AgBi₅Nb₄O₁₈ [Cm] by r2SCAN shifted to the HSE06 gap → b-axis refractive index at 589 nm 2.38, index of refraction at 589 nm for light polarized 12° from the c-axis 2.38, index of refraction at 12° to the a-axis for a wavelength of 589 nm 2.41
Rb₄ClF₃ [Cmmm] by r2SCAN+rVV10 shifted to the HSE06 gap → refractive index for 589 nm light polarised parallel to the a-axis 1.50, b-axis refractive index at 589 nm 1.49, refractive index n in the crystallographic c direction at λ = 589 nm 1.49
pyroxene NaGe₂VO₆ by r2SCAN+U shifted to the HSE06 gap → principal refractive index at 589 nm (axis nearly normal to the ab plane) 1.79, b-axis refractive index at 589 nm 1.84, index of refraction at 3° to the a-axis for a wavelength of 589 nm 1.87
Sr2MnTaO6 [C2/m] by r2SCAN+U shifted to the HSE06 gap → refractive index at 589 nm nearly normal to the bc plane 2.03, RI at 589 nm (vibration direction 3° from b) 2.17, index of refraction at 589 nm for light polarized 8° from the c-axis 2.19
Fr₅HF₄ [I4/m] by r2SCAN+rVV10 shifted to the HSE06 gap → ordinary refractive index at 589 nm 1.68, refractive index n in the crystallographic c direction at λ = 589 nm 1.69
Ba6N3H2Cl [P-3m1] by r2SCAN+rVV10 shifted to the HSE06 gap → ordinary refractive index at 589 nm 2.59, refractive index n in the crystallographic c direction at λ = 589 nm 2.60
Ca5PdO6 [C2/m] by r2SCAN shifted to the HSE06 gap → b-axis refractive index at 589 nm 2.06, index of refraction at 46° to the a-axis for a wavelength of 589 nm 2.07, index of refraction at 589 nm for light polarized 27° from the c-axis 2.09
Ac3PaP2N8 [P-3m1] by r2SCAN shifted to the HSE06 gap → ordinary refractive index at 589 nm 2.57, refractive index n in the crystallographic c direction at λ = 589 nm 2.63